Computed values

orthorhombic intermetallic Ta₃W₂Mo [Cmmm]; SevenNet-0 (machine-learned potential); bulk modulus 244 GPa
Ba5CaAs6 [Amm2]; PET-OMat-S (machine-learned potential); bulk modulus 32 GPa
rhombohedral Al₂B₂P₃Sb [R3m]; PET-OMat-S (machine-learned potential); bulk modulus 95 GPa
orthorhombic Sn₈As₆SeS [Immm]; SevenNet-0 (machine-learned potential); bulk modulus 48 GPa